DFT results

formula  case  theory  remark  +2/+1 ionization level above the VBM of bixbyite In2O3 [eV]  +1/0 ionization level above the VBM of bixbyite In2O3 [eV]
N-for-O substitution in the near-interface region of an a-Al2O3/bixbyite In2O3(001) stack  7.2 Å into the bixbyite In2O3 from interface 1  HSE06 hybrid DFT  one site in one model; a metastable level; this method missed its lab check  1.72  1.45